{"formula": "SnCo₂Ni₅", "sg": "I4/mmm", "xc": "DFT-LDA", "average DOS within approximately ±0.2 eV of the Fermi level [states/eV per atom]": 1.077, "near-E_F spin polarization [%]": -51.82, "maximum local spin moment [Bohr magnetons]": 1.579}
{"formula": "PtRh₅", "sg": "P6̄2m", "case": "in the Pd₅Pt lattice", "xc": "r²SCAN", "average DOS within approximately ±0.2 eV of the Fermi level [states/eV per atom]": 1.899, "G_VRH [GPa]": 75.55, "Young's modulus E in the Hill approximation [GPa]": 200.0, "elastic stiffness c11 [GPa]": 361.5, "elastic stiffness c12 [GPa]": 117.1, "elastic stiffness c13 [GPa]": 122.6}
{"formula": "Co₄TiGe₃", "sg": "I4/mmm", "xc": "optB88-vdW", "average DOS within approximately ±0.2 eV of the Fermi level [states/eV per atom]": 0.910, "near-E_F spin polarization [%]": -44.58, "maximum local spin moment [Bohr magnetons]": 0.717}
{"formula": "SnNb", "sg": "I4/mmm", "xc": "GGA-PBEsol", "average DOS within approximately ±0.2 eV of the Fermi level [states/eV per atom]": 0.746, "⟨v_F⟩ [10⁵ m/s]": 3.630}
{"formula": "MoVTi₃C₅", "sg": "Cm", "xc": "GGA-PBEsol", "average DOS within approximately ±0.2 eV of the Fermi level [states/eV per atom]": 0.329}
{"formula": "Al₂PtRh₂IrMn₂", "sg": "P4̄m2", "xc": "WC", "average DOS within approximately ±0.2 eV of the Fermi level [states/eV per atom]": 0.297, "near-E_F spin polarization [%]": 47.20, "maximum local spin moment [Bohr magnetons]": 3.560}
{"formula": "VHfS₃Te", "sg": "P3m1", "case": "(0001) plane strained biaxially by +1.5%", "xc": "GGA-PBEsol", "average DOS within approximately ±0.2 eV of the Fermi level [states/eV per atom]": 0.437, "near-E_F spin polarization [%]": 74.27, "maximum local spin moment [Bohr magnetons]": 1.221}
{"formula": "Ni₄Pt₃Si", "sg": "P4/mmm", "case": "under 9 GPa pressure", "xc": "GGA-PBEsol", "remark": "doubtful: the average over energy may be far from the value at the Fermi level itself, and can even change the other way", "average DOS within approximately ±0.2 eV of the Fermi level [states/eV per atom]": 0.968}
{"formula": "Sn₂NiAuCu", "sg": "P3m1", "xc": "HSE", "average DOS within approximately ±0.2 eV of the Fermi level [states/eV per atom]": 0.235}
{"formula": "Pb5Bi2O2", "sg": "P4/mmm", "xc": "HSE", "average DOS within approximately ±0.2 eV of the Fermi level [states/eV per atom]": 0.053}
{"formula": "TiWMoCo", "sg": "Imm2", "case": "+1% uniaxial strain along [010]", "xc": "SCAN+rVV10", "average DOS within approximately ±0.2 eV of the Fermi level [states/eV per atom]": 0.743, "⟨v_F⟩ [10⁵ m/s]": 4.150, "near-E_F spin polarization [%]": 21.58, "maximum local spin moment [Bohr magnetons]": 1.527}
{"formula": "TiNb₂N₃", "sg": "Immm", "case": "(100) plane strained biaxially by -1.5%", "xc": "r2SCAN+D3(BJ)", "average DOS within approximately ±0.2 eV of the Fermi level [states/eV per atom]": 0.410, "total energy per atom referenced to zero strain [meV atom⁻¹]": 8.757, "direction-averaged in-plane stress σ_ip (positive for tension) [GPa]": -9.405}